DFT results

Formula, Symmetry, Functional, Result
Tl₂MgNiAl₁₀F₃₆ (011) surface, P1̄, r2SCAN meta-GGA, specific surface energy 0.90 J/m2
Ba₂Ni₃N₂, Cmce, r2SCAN meta-GGA, shear modulus μ 27 GPa; Young's modulus 74 GPa
MgAgSb, F4̄3m, r2SCAN meta-GGA, theoretical density 6.12 g cm⁻³; formation energy with respect to competing phases 20 meV atom⁻¹; E_coh per atom 2.64 eV per atom; Fermi-level density of states 0.12 per eV per atom
SnPTe3, R-3, "Meep, on r2SCAN with the gap of HSE06", 365 nm extinction ratio as a wire-grid polarizer 41.3 dB; transmittance of the wire-grid polariser at a wavelength of 365 nm 63 %